Sn(NMe2)4 adsorbed on α-quartz SiO2(0001) with 9.7 geminal silanols per nm², coverage 0.70 per nm², reacted: SnC8H26N4 (with H2 from the surface, on O)
functional: ωB97M-V//r2SCAN+rVV10
remark: the same calculation in r2SCAN+rVV10 missed its lab check; other products may be lower
reactive adsorption energy from the gas (negative if exothermic): -1.87 eV

Co(CO)3(NO) on Si(100)(2×1) with a single OH and a single H on each dimer, the OH groups aligned on one side of the row, coverage 0.85 per nm², reacted: CoC3HNO4 (with H from the surface, on Si)
functional: ωB97M-V//r2SCAN+rVV10
remark: not checked against measurements; other products may be lower
reactive adsorption energy from the gas (negative if exothermic): -2.48 eV